Calculated properties

Task: estimate the r²SCAN+rVV10 shifted to the HSE06 gap result for AgAsSe₂ (space group R-3).
Answer: index of refraction at 589 nm for light polarized perpendicular to the c-axis 3.90 and real part of the refractive index for E ∥ c at 589 nm 3.32